Calculated properties

Within LDA, HgInAt4 (space group I-4) (remark: without LO-TO splitting) is found to have a top zone-centre optical mode of 118 1/cm.